Computed values

trigonal MoSn3S7Se (space group P3m1); LDA; calculated bandgap energy: 0.0 eV
rhombohedral Al5P2As2Bi (space group R3m), -1.5% biaxial strain in the (0001) plane, other dimensions held; HSEsol; calculated bandgap energy: 0.0 eV
tetragonal HfTa2Nb3C6 (space group P4mm); GGA-PBEsol; calculated bandgap energy: 0.0 eV
tetragonal TiPd5Si4 (space group P4/mmm); HSEsol; calculated bandgap energy: 0.0 eV
monoclinic Zn2TeSe (space group Cm), +0.8% biaxial strain in the (001) plane; mBEEF; calculated bandgap energy: 1.6 eV [experiment: unstrained ZnSe0.5Te0.5 (alloy, F-43m): band gap = 2.3 eV]
trigonal CsSrBiBr6 (space group P312), +1.6% biaxial strain in the (11-20) plane; GGA-PBEsol; calculated bandgap energy: 3.6 eV
hexagonal vanadium diphosphide (space group P6/mmm); SG4; calculated bandgap energy: 0.0 eV
In2GaAlAs4 (space group I-4), on the lattice of In2GaAlP4; r²SCAN; calculated bandgap energy: 1.6 eV
tetragonal Ni2Ga (space group I4/mcm), at 8 GPa; HSE; calculated bandgap energy: 0.0 eV
K3TlBr4 (space group Pm-3m); HSE; calculated bandgap energy: 3.7 eV
orthorhombic PtRh3 (space group Cmmm), on the lattice of PtPd3; HSE; calculated bandgap energy: 0.0 eV
monoclinic SnCl3 (space group C2/m), at 4 GPa; TASK (remark: doubtful: the cells may differ in a second way, such as a distortion that only some of them made, so their differences needn't come from the stated change); calculated bandgap energy: 2.7 eV
VW2 (space group C2/m); r²SCAN+rVV10; calculated bandgap energy: 0.0 eV
AgTi4 (space group I4/mmm), +1.5% shear strain between [100] and [001]; HSE; calculated bandgap energy: 0.0 eV
Ta2MoN3 (space group R32); HSE12s; calculated bandgap energy: 0.0 eV
tetragonal AgLaPt (space group P4/nmm), on the lattice of MgLaPt; HSEsol+SOC; calculated bandgap energy: 0.0 eV
triclinic MgP4O8 (space group P-1); HSE; calculated bandgap energy: 2.0 eV
tetragonal Ta2ZrVN4 (space group P4mm); HSE (remark: not the ground state; doubtful); calculated bandgap energy: 0.0 eV
orthorhombic Si2Se3S (space group Fmm2); HSE; calculated bandgap energy: 0.0 eV
orthorhombic WIr (space group Cmmm); HSE; calculated bandgap energy: 0.0 eV
monoclinic Cs3RbAuI2Cl (space group Pm); r²SCAN; calculated bandgap energy: 3.7 eV
tetragonal TaAuAg (space group P4/nmm); HSE12; calculated bandgap energy: 0.0 eV
orthorhombic Sr2PdO4 (space group Cmmm); M06-SX; calculated bandgap energy: 3.0 eV
Ge2ZrTiO8 (space group Cmm2), on the lattice of Hf2ZrTiO8; DD-RSH-CAM; calculated bandgap energy: 4.5 eV